DFT results

Task: estimate the hybrid DFT (HSE06) result for oxygen vacancy in amorphous In–Zn–O (In:Zn = 2:1) (168-atom sample no. 5, Fermi level at the conduction band minimum, against ½O2) (remark: a learned potential made the glass; not checked against measurements; corrected for the glass's own relaxation).
Answer: E_form,min + E_mig (long-range), charge +2 2.26 eV

Task: estimate the HSE06 (relaxed in HSE06) result for O-vacancy defect in low-density a-InGaZnO4 (5.24 g cm⁻³) (168-atom sample no. 2, Fermi level at the conduction band minimum, against ½O2) (remark: a learned potential made the glass; not checked against measurements).
Answer: E_form,min + E_mig (long-range), charge +2 3.87 eV

Q: What does HISS give for H interstitial in amorphous In-Ga-Zn-O (In:Ga:Zn = 2:3:1) (174-atom sample no. 2, Fermi level at the conduction band minimum, against ½H2) (remark: a learned potential made the glass; the activation energy is too high, to judge by measurements)?
A: The E_form,min + E_mig (long-range), charge +1 is 0.46 eV.

Task: estimate the HSE06 (relaxed in HSE06) result for missing oxygen atom in amorphous In-Ga-Zn oxide with In, Ga and Zn in the atomic ratio 1:1:4 (156-atom sample no. 6, Fermi level at the conduction band minimum, against ½O2) (remark: a learned potential made the glass; not checked against measurements; corrected for the glass's own relaxation).
Answer: E_form,min + E_mig (long-range), charge +2 3.95 eV

Q: What does HSE06 (relaxed in HSE06) give for H interstitial in amorphous In-Ga-Zn-O (In:Ga:Zn = 3:2:1) (174-atom sample no. 2, Fermi level at the conduction band minimum, against ½H2) (remark: a learned potential made the glass; the activation energy is too high, to judge by measurements)?
A: The E_form,min + E_mig (long-range), charge +1 is 0.00 eV.

Q: What does DD-PBE0 give for H_i defect in amorphous In-Ga oxide, cation ratio In:Ga = 2:1 (180-atom sample no. 5, Fermi level at the conduction band minimum, against ½H2) (remark: a learned potential made the glass; the activation energy is too high, to judge by measurements)?
A: The E_form,min + E_mig (long-range), charge +1 is 0.33 eV.

Q: What does DD-PBE0 give for interstitial H in amorphous In-Ga-Zn oxide (In:Ga:Zn = 2:1:3) (162-atom sample no. 3, Fermi level at the conduction band minimum, against ½H2) (remark: a learned potential made the glass; the activation energy is too high, to judge by measurements)?
A: The E_form,min + E_mig (long-range), charge +1 is 0.58 eV.

Q: What does HISS give for H interstitial in amorphous In-Ga-Zn-O (In:Ga:Zn = 1:2:1) (mean over samples, Fermi level at the conduction band minimum, against ½H2) (remark: a learned potential made the glass; the activation energy is too high, to judge by measurements)?
A: The E_form,min + E_mig (long-range), charge +1 is 0.88 eV.

Q: What does HISS give for an O vacancy in amorphous In-Ga oxide (In:Ga = 1:2) (180-atom sample no. 1, Fermi level at the conduction band minimum, against ½O2) (remark: a learned potential made the glass; not checked against measurements; a lower path may be missing)?
A: The E_form,min + E_mig (long-range), charge +2 is 4.50 eV.

Task: estimate the HISS result for oxygen vacancy in amorphous In–Zn–O (In:Zn = 1:1) (162-atom sample no. 3, Fermi level at the conduction band minimum, against ½O2) (remark: a learned potential made the glass; not checked against measurements; the highest saddle's energy is only estimated).
Answer: E_form,min + E_mig (long-range), charge +2 3.22 eV

Task: estimate the DFT (r2SCAN) result for interstitial H in amorphous Ga-Zn oxide (Ga:Zn = 1:1) (162-atom sample no. 7, Fermi level at the conduction band minimum, against ½H2) (remark: a learned potential made the glass; the activation energy is too high, to judge by measurements).
Answer: E_form,min + E_mig (long-range), charge +1 0.60 eV

Task: estimate the DD-PBE0 result for H interstitial in amorphous In2O3 (180-atom sample no. 2, Fermi level at the conduction band minimum, against ½H2) (remark: a learned potential made the glass; the activation energy is too high, to judge by measurements).
Answer: E_form,min + E_mig (long-range), charge +1 -0.18 eV

Q: What does DD-PBE0 give for oxygen vacancy in amorphous In–Zn–O (In:Zn = 5:1) (174-atom sample no. 2, Fermi level at the conduction band minimum, against ½O2) (remark: a learned potential made the glass; not checked against measurements)?
A: The E_form,min + E_mig (long-range), charge +2 is 2.69 eV.

Q: What does HSE06 (relaxed in HSE06) give for H_i defect in amorphous In-Zn oxide, cation ratio In:Zn = 1:5 (150-atom sample no. 3, Fermi level at the conduction band minimum, against ½H2) (remark: a learned potential made the glass; the activation energy is too high, to judge by measurements)?
A: The E_form,min + E_mig (long-range), charge +1 is 0.15 eV.

Task: estimate the DFT (r2SCAN) result for an O vacancy in amorphous In-Ga-Zn oxide (In:Ga:Zn = 1:4:1) (174-atom sample no. 4, Fermi level at the conduction band minimum, against ½O2) (remark: a learned potential made the glass; not checked against measurements).
Answer: E_form,min + E_mig (long-range), charge +2 3.68 eV

Task: estimate the HSE06 (relaxed in HSE06) result for H interstitial in amorphous In-Ga-Zn-O (In:Ga:Zn = 3:1:1) (168-atom sample no. 2, Fermi level at the conduction band minimum, against ½H2) (remark: a learned potential made the glass; the activation energy is too high, to judge by measurements; the highest saddle's energy is only estimated).
Answer: E_form,min + E_mig (long-range), charge +1 0.14 eV

Q: What does DD-PBE0 give for interstitial H in amorphous Ga-Zn oxide (Ga:Zn = 2:1) (168-atom sample no. 7, Fermi level at the conduction band minimum, against ½H2) (remark: a learned potential made the glass; the activation energy is too high, to judge by measurements)?
A: The E_form,min + E_mig (long-range), charge +1 is 1.49 eV.

Task: estimate the HSE06 (relaxed in HSE06) result for H_i defect in amorphous Ga-Zn oxide, cation ratio Ga:Zn = 1:5 (150-atom sample no. 5, Fermi level at the conduction band minimum, against ½H2) (remark: a learned potential made the glass; the activation energy is too high, to judge by measurements).
Answer: E_form,min + E_mig (long-range), charge +1 0.55 eV

Q: What does HSE06 (relaxed in HSE06) give for oxygen vacancy in amorphous In–Ga–O (In:Ga = 1:1) (180-atom sample no. 1, Fermi level at the conduction band minimum, against ½O2) (remark: a learned potential made the glass; not checked against measurements; the highest saddle's energy is only estimated)?
A: The E_form,min + E_mig (long-range), charge +2 is 3.07 eV.

Q: What does DD-PBE0 give for oxygen vacancy in amorphous In–Zn–O (In:Zn = 1:2) (156-atom sample no. 7, Fermi level at the conduction band minimum, against ½O2) (remark: a learned potential made the glass; not checked against measurements; the highest saddle's energy is only estimated)?
A: The E_form,min + E_mig (long-range), charge +2 is 3.21 eV.

Q: What does DD-PBE0 give for H interstitial in amorphous In-Ga-Zn-O (In:Ga:Zn = 5:1:3) (168-atom sample no. 2, Fermi level at the conduction band minimum, against ½H2) (remark: a learned potential made the glass; the activation energy is too high, to judge by measurements)?
A: The E_form,min + E_mig (long-range), charge +1 is 0.37 eV.

Q: What does DD-PBE0 give for oxygen vacancy in amorphous Ga–Zn–O (Ga:Zn = 5:1) (mean over samples, Fermi level at the conduction band minimum, against ½O2) (remark: a learned potential made the glass; not checked against measurements)?
A: The E_form,min + E_mig (long-range), charge +2 is 6.28 eV.

Q: What does DFT (r2SCAN) give for H interstitial in amorphous In-Ga-Zn-O (In:Ga:Zn = 1:3:6) (154-atom sample no. 3, Fermi level at the conduction band minimum, against ½H2) (remark: a learned potential made the glass; the activation energy is too high, to judge by measurements)?
A: The E_form,min + E_mig (long-range), charge +1 is 0.28 eV.

Task: estimate the HISS result for H interstitial in amorphous In-Ga-Zn-O (In:Ga:Zn = 10:1:1) (177-atom sample no. 7, Fermi level at the conduction band minimum, against ½H2) (remark: a learned potential made the glass; the activation energy is too high, to judge by measurements).
Answer: E_form,min + E_mig (long-range), charge +1 0.16 eV

Q: What does hybrid DFT (HSE06) give for an O vacancy in amorphous In-Ga-Zn oxide (In:Ga:Zn = 4:2:3) (168-atom sample no. 6, Fermi level at the conduction band minimum, against ½O2) (remark: a learned potential made the glass; not checked against measurements; corrected for the glass's own relaxation)?
A: The E_form,min + E_mig (long-range), charge +2 is 3.21 eV.

Task: estimate the DD-PBE0 result for missing oxygen atom in amorphous In-Ga-Zn oxide with In, Ga and Zn in the atomic ratio 1:3:2 (168-atom sample no. 2, Fermi level at the conduction band minimum, against ½O2) (remark: a learned potential made the glass; not checked against measurements).
Answer: E_form,min + E_mig (long-range), charge +2 5.56 eV

Task: estimate the DD-PBE0 result for interstitial H in amorphous In-Ga-Sn oxide (In:Ga:Sn = 4:1:1) (155-atom sample no. 1, Fermi level at the conduction band minimum, against ½H2) (remark: a learned potential made the glass; the activation energy is too high, to judge by measurements).
Answer: E_form,min + E_mig (long-range), charge +1 0.27 eV

Task: estimate the DD-PBE0 result for interstitial H in amorphous In-Ga-Zn oxide (In:Ga:Zn = 2:1:2) (161-atom sample no. 7, Fermi level at the conduction band minimum, against ½H2) (remark: a learned potential made the glass; the activation energy is too high, to judge by measurements).
Answer: E_form,min + E_mig (long-range), charge +1 0.41 eV

Q: What does HISS give for interstitial H in amorphous In-Ga oxide (In:Ga = 1:5) (180-atom sample no. 2, Fermi level at the conduction band minimum, against ½H2) (remark: a learned potential made the glass; the activation energy is too high, to judge by measurements)?
A: The E_form,min + E_mig (long-range), charge +1 is 1.32 eV.

Task: estimate the HSE06 (relaxed in HSE06) result for H interstitial in amorphous In-Ga-Zn-O (In:Ga:Zn = 4:1:1) (174-atom sample no. 2, Fermi level at the conduction band minimum, against ½H2) (remark: a learned potential made the glass; the activation energy is too high, to judge by measurements).
Answer: E_form,min + E_mig (long-range), charge +1 0.06 eV